| formula | system | functional | remark | ⁶⁷Zn nuclear quadrupole coupling constant C_Q (mean absolute value, 7 sites with Zn in that position) [MHz] | smallest absolute ⁶⁷Zn quadrupole coupling constant C_Q among 7 sites occupied by Zn [MHz] | unsigned ⁶⁷Zn QCC (C_Q), max. over 7 Zn sites [MHz] | standard deviation (1σ) of the magnitude of the ⁶⁷Zn quadrupolar coupling constant C_Q over 7 Zn sites [MHz] |
|---|---|---|---|---|---|---|---|
| amorphous phase of InGaZnO4 (3 K/ps quench) | nearest metal to an H on metal at an O vacancy holding one H (charge -1; with two electrons trapped on metals) | r2SCAN meta-GGA | such values missed their lab check; a learned potential made the glass; some sites may ionize in a larger cell; most sites are probably less stable than at charge +1 | 24.1 | 14.4 | 37.6 | 9.2 |